{"formula": "PbSb2O6-type CaSb₂O₆", "sg": "P3̄1m, no. 162", "xc": "TASK", "calculated offset of the lowest direct gap above the band gap from the TASK meta-GGA [eV]": 0.36}
{"formula": "CaBi2S4", "sg": "R-3m", "xc": "r2SCAN+rVV10", "volume per atom [Å³ per atom]": 25.4}
{"formula": "tetragonal Fe₈CuGa", "sg": "P4/mmm, no. 123", "xc": "r2SCAN", "maximum local magnetic moment [μ_B]": 3.00, "magnetic polarization J [T]": 2.06, "magnitude of the spin polarization at the Fermi level [%]": 61, "FM stabilisation energy against the most favourable competing order [meV per magnetic atom]": 8}
{"formula": "Ti6InGa", "sg": "P-6m2", "case": "(20-21) surface", "xc": "r2SCAN", "surface energy per unit area [J/m2]": 1.78}
{"formula": "cubic V₆IrSn", "sg": "Pm3̄, no. 200", "xc": "r2SCAN", "magnetization M [μ_B/atom]": 0.00}
{"formula": "tetragonal MgHgSn₂As₄", "sg": "I4̄, no. 82", "xc": "r2SCAN+rVV10", "mass density [g cm⁻³]": 5.71, "energy relative to the most stable decomposition products [meV/atom]": 13, "cohesion energy [eV per atom]": 2.93}
{"formula": "Re5Tc2CN2", "sg": "P-6m2", "xc": "r2SCAN", "volume per atom [Å³ per atom]": 11.7}
{"formula": "orthorhombic BaCuInS₃(011)", "sg": "Cmcm, no. 63", "xc": "r2SCAN+rVV10", "surface energy per unit area [J/m2]": 0.62}
{"formula": "rhombohedral K₄AgBiTe", "sg": "R3m, no. 160", "xc": "r2SCAN+rVV10", "shear modulus μ [GPa]": 6, "elastic modulus [GPa]": 15}
{"formula": "tetragonal Fe₆AlGe", "sg": "P4/mmm, no. 123", "xc": "r2SCAN", "calculated energy gap [eV]": 0.00}
{"formula": "orthorhombic Sc₇Pd₃₉BeSn₈Si", "sg": "Imm2, no. 44", "xc": "r2SCAN", "mass density [g cm⁻³]": 9.55, "energy relative to the most stable decomposition products [meV/atom]": 49, "cohesion energy [eV per atom]": 4.64, "D(E_F) [per eV per atom]": 0.22}
{"formula": "Ag3B5O9", "sg": "P212121", "xc": "HSE06", "calculated minimum direct energy gap [eV]": 3.28}
{"formula": "tetragonal HfZnAsN", "sg": "P4/nmm, no. 129", "xc": "r2SCAN", "magnetization M [μ_B/atom]": 0.00}
{"formula": "Sc3Zr6Hg4B16", "sg": "P3m1", "xc": "r2SCAN", "ΔE_f [eV per atom]": -0.87}
{"formula": "monoclinic Ir₂As₂TeSe(010)", "sg": "P2₁, no. 4", "xc": "r2SCAN+rVV10", "surface energy per unit area [J/m2]": 1.46}
{"formula": "orthorhombic Sr₃LuScO₆(111)", "sg": "Cmcm, no. 63", "xc": "r2SCAN", "E_vac − E_VBM [eV]": 4.46}